We ran HSE06//r²SCAN+rVV10 on initially adsorbate-free monoclinic HfO<sub>2</sub>(-111) after uptake of 5.3 HF per nm² (1.31 nm² slab cell) (remark: a rebuilt layer, which a real surface needn't reach) and found that its ΔV<sub>vac</sub> relative to the unmodified surface, referenced to the bulk-like potential in the slab interior is 0.12 eV. We ran rev-vdW-DF2//r²SCAN+rVV10 on the Ge(110) surface with each top-layer Ge bonded to one H, after 0.7 O/nm² are adsorbed (1.36 nm² slab cell) (remark: r2SCAN+rVV10 missed its lab check on level shifts) and found that its ΔV<sub>vac</sub> relative to the unmodified surface, referenced to the bulk-like potential in the slab interior is 0.16 eV. When rearranged bare β-Ga<sub>2</sub>O<sub>3</sub>(010) after hydrogen adsorption to a coverage of 20.4 nm⁻² (1.37 nm² slab cell) is calculated with RPBE//r²SCAN+rVV10 (remark: a rebuilt layer, which a real surface needn't reach), the ΔV<sub>vac</sub> relative to the unmodified surface, referenced to the bulk-like potential in the slab interior is -1.37 eV. We ran RPBE//r²SCAN+rVV10 on a rearranged form of amorphous Si3N4 with NH2 and NH, after adsorbing 3.4 HF per nm² (1.16 nm² cell) (remark: a rebuilt layer, which a real surface needn't reach; one patch of a glass that a learned potential made; the starting surface has a lower form) and found that its ΔV<sub>vac</sub> relative to the unmodified surface, referenced to the bulk-like potential in the slab interior is -0.14 eV. When hydroxylated m-ZrO<sub>2</sub>(001) (7.5 bridging OH/nm²) after adsorption of 5.6 HCl/nm² (1.07 nm² slab cell) is calculated with r²SCAN+rVV10 (remark: a rebuilt layer, which a real surface needn't reach), the ΔV<sub>vac</sub> relative to the unmodified surface, referenced to the bulk-like potential in the slab interior is 1.70 eV. When α-quartz SiO2(10-10) with 7.6 vicinal silanols per nm², after adsorbing 0.8 HCl per nm² (1.31 nm² slab cell) is calculated with rev-vdW-DF2//r²SCAN+rVV10, the ΔV<sub>vac</sub> relative to the unmodified surface, referenced to the bulk-like potential in the slab interior is 0.14 eV. When In<sub>0.5</sub>Ga<sub>0.5</sub>As(110) + 12.3 Cl/nm² (adsorbed on the bare surface) (1.46 nm² slab cell) is calculated with r²SCAN+rVV10 (remark: a rebuilt layer, which a real surface needn't reach; the alloy is an ordered stand-in; this method missed its lab check on level shifts), the ΔV<sub>vac</sub> relative to the unmodified surface, referenced to the bulk-like potential in the slab interior is 1.53 eV. We ran RPBE//r²SCAN+rVV10 on GaN(10-10) with OH singly capping each uppermost Ga and H singly capping each uppermost N, 4.1 OH per nm² of which are substituted by F (0.99 nm² slab cell) and found that its ΔV<sub>vac</sub> relative to the unmodified surface, referenced to the bulk-like potential in the slab interior is 0.98 eV. We ran HSE06//r²SCAN+rVV10 on restructured hydroxylated hexagonal La<sub>2</sub>O<sub>3</sub>(0001) carrying OH, following ligand exchange of 2.5 OH nm⁻² for Br (1.20 nm² slab cell) (remark: a rebuilt layer, which a real surface needn't reach) and found that its ΔV<sub>vac</sub> relative to the unmodified surface, referenced to the bulk-like potential in the slab interior is 1.29 eV. We ran RPBE//r²SCAN+rVV10 on initially bare InP(110), after adsorbing 16.3 F per nm² (1.47 nm² cell) (remark: a rebuilt layer, which a real surface needn't reach; r2SCAN+rVV10 missed its lab check on level shifts) and found that its ΔV<sub>vac</sub> relative to the unmodified surface, referenced to the bulk-like potential in the slab interior is 0.79 eV. We ran HSE06//r²SCAN+rVV10 on HCl-adsorbed rutile GeO<sub>2</sub>(110) (surface density 2.8 HCl nm⁻², no preadsorbed species) (1.07 nm² slab cell) (remark: sensitive to the slab's thickness) and found that its ΔV<sub>vac</sub> relative to the unmodified surface, referenced to the bulk-like potential in the slab interior is -0.26 eV. When a rearranged form of fluorinated wurtzite ZnO(10-10), with F, after adsorbing 0.7 HF per nm² (1.34 nm² cell) is calculated with HSE06//r²SCAN+rVV10 (remark: a rebuilt layer, which a real surface needn't reach), the ΔV<sub>vac</sub> relative to the unmodified surface, referenced to the bulk-like potential in the slab interior is -0.03 eV.